DFT results

| Crystal | Symmetry | System | Theory | Remark | Highest zone-center phonon [cm⁻¹] |
|---|---|---|---|---|---|
| orthorhombic Cu2ZnSiS2Se2 | Fmm2, no. 42 | -2% (001) biaxial strain | r²SCAN | without LO-TO splitting | 472 |
| tetragonal SrSnC | P4/nmm, no. 129 | - | PBEsol | without LO-TO splitting | 640 |